Calculated properties

According to r2SCAN meta-GGA, ZnAlBS4 in I-4, no. 82 has a largest component of the Pockels tensor of 1.67 pm/V, a largest EO figure of merit n³r of 19.5 pm/V and a largest electro-optic n³r normalised to the permittivity along the field of 2.48 pm/V.

According to r2SCAN and r2SCAN+rVV10, ordered MgTe0.5Se0.5 in P3m1, no. 156 has a largest component of the Pockels tensor of 0.96 pm/V, a largest EO figure of merit n³r of 9.91 pm/V and a largest electro-optic n³r normalised to the permittivity along the field of 1.32 pm/V.

At the r2SCAN meta-GGA level, zinc-blende ZnSe shows a largest component of the Pockels tensor of 2.87 pm/V, a largest EO figure of merit n³r of 46.6 pm/V, a largest electro-optic n³r normalised to the permittivity along the field of 4.92 pm/V and an optical index n of 2.531. In the lab, ZnSe (F-43m) shows a refractive index of 2.42 (mid-infrared).

According to r2SCAN and r2SCAN+rVV10, WTe2 in R3m, no. 160 has a largest component of the Pockels tensor of 2.01 pm/V, a largest EO figure of merit n³r of 44.4 pm/V and a largest electro-optic n³r normalised to the permittivity along the field of 5.55 pm/V.

According to r2SCAN and r2SCAN+rVV10, AgCd2GaSe4 in I-42m, no. 121 has a largest component of the Pockels tensor of 4.32 pm/V, a largest EO figure of merit n³r of 80.9 pm/V and a largest electro-optic n³r normalised to the permittivity along the field of 7.94 pm/V.

At the r2SCAN meta-GGA level, ZrNb(PO4)3 in R3c, no. 161 shows a largest component of the Pockels tensor of 2.71 pm/V, a largest EO figure of merit n³r of 14.4 pm/V and a largest electro-optic n³r normalised to the permittivity along the field of 1.41 pm/V.

According to r2SCAN and r2SCAN+rVV10, ordered BaSe1.5S0.5 in P1, no. 1 has a largest component of the Pockels tensor of 1.61 pm/V, a largest EO figure of merit n³r of 26.1 pm/V and a largest electro-optic n³r normalised to the permittivity along the field of 2.54 pm/V.

According to r2SCAN and r2SCAN+rVV10, MgCdZn2Se4 in I-42m, no. 121 has a largest component of the Pockels tensor of 2.60 pm/V, a largest EO figure of merit n³r of 36.0 pm/V and a largest electro-optic n³r normalised to the permittivity along the field of 4.12 pm/V.